DFT results

We ran the study of adsorption in HSE06 (starting from r2SCAN's structures) on the (100) surface plane of β-copper gallium oxide (slab: large) and found that its adsorption energy of CO by HSE06 is -1.00 eV.